First-principles data

1. TiHfSe4 [P-3m1]: rev-vdW-DF2 formation energy -1.23 eV per atom
2. Cu4TiS4 [I-42m], pressure: 10 GPa: DFT (LDA) volume per atom 15.0 Å3/atom